Task: estimate the MACE-MPA-0 (machine-learned potential) result for rhombohedral NaHF₂ in No. 166 (-3.6% uniaxial strain along [0001]).
Answer: strain energy 3.905 meV atom⁻¹ and uniaxial stress (tension positive) -2.545 GPa

Task: estimate the PET-OMat-S (machine-learned potential) result for WAl3N4 in P2/m.
Answer: formation energy from the elements -0.71 eV per atom

Task: estimate the rev-vdW-DF2 result for monoclinic ordered GeS₀.₂₅Te₀.₇₅ in No. 6 (remark: doubtful: the gap is so narrow that the bands may be inverted).
Answer: CBM effective mass 0.16 mₑ

Q: What does PBE give for tetragonal ScSi₂NbO₈ in No. 119 (+3.6% biaxial strain in the (001) plane, other dimensions held)?
A: The theoretical smallest valence-to-conduction band gap at the same k-point is 2.668 eV.

Q: What does r2SCAN give for K5LiF6 in P-3m1?
A: The theoretical smallest valence-to-conduction band gap at the same k-point is 6.630 eV.

Task: estimate the PET-OMAD-S (machine-learned potential) result for orthorhombic Al₂Pd₃ in No. 69.
Answer: Debye temperature from elastic constants 277.0 K

Task: estimate the r2SCAN result for orthorhombic AuAg₁₂In₃ in No. 47 (+1.6% uniaxial strain along [010]).
Answer: a-axis length 4.149 Å, cell length b 6.007 Å, c-axis lattice parameter 11.69 Å, mass density 10.46 g cm⁻³, mean nearest-neighbour distance 2.907 Å and distance from silver to the closest atom in its first coordination shell 2.871 Å

Q: What does LDA give for a freestanding sheet of ordered MoS₀.₅Se₁.₅ (-1.6% biaxial strain in its plane) (remark: doubtful)?
A: The ionization energy is 5.90 eV.

Task: estimate the LDA result for monoclinic CoNi₃GeSi₃ in No. 6 (+2.4% biaxial strain in the (001) plane).
Answer: DOS near E_F (about ±0.2 eV) 0.283 states/eV per atom, strain energy 12.63 meV atom⁻¹ and mean in-plane stress (negative in compression) 6.934 GPa

Task: estimate the r2SCAN result for Ga6AlSb7 in Imm2 (at 6 GPa).
Answer: volume 26.5 Å³ per atom

Q: What does PBE give for trigonal MnNiAs₂ in No. 164 (remark: not the ground state)?
A: The magnetic moment is 0.58 Bohr magnetons per atom.

Task: estimate the PBE result for Sr2MnN2F2 in I4/mmm (at 10 GPa).
Answer: magnetic moment 0.24 Bohr magnetons per atom